Simulation summary

Crystal & Symmetry & Method & Computed absorption onset energy minus bandgap [eV] & Photon energy hν at the 10 per micron onset of direct absorption [eV] & Direct absorption coefficient at 589 nm [per μm] & Ideal PCE at 0.5 μm absorber thickness (direct transitions only) [%] \\
\hline
BiSF & P6$_3$/mmc & r2SCAN shifted to the HSE06 gap & 0.95 & 3.03 & 0.00 & 4.9 \\
barium strontium indium arsenide (Ba$_2$SrIn$_2$As$_4$) & C2/m & r2SCAN+rVV10 shifted to the HSE06 gap & 0.21 & 1.85 & 15 & 19.9 \\